Computed values

Task: estimate the HSE06 on r²SCAN geometries result for an O atom (bonded to 3 In and 1 Zn; 2.56 Å from the defect) at an O vacancy (charge 0; the missing O was bonded to 2 In and 2 Zn; nearest metals In at 1.4 Å, Zn at 1.8 Å, In at 2.4 Å, Zn at 2.8 Å and In at 3.8 Å) in a-InGaZnO₄ (remark: such values missed their lab check; a learned potential made the glass).
Answer: C_Q (e²qQ/h) of ¹⁷O 2.33 MHz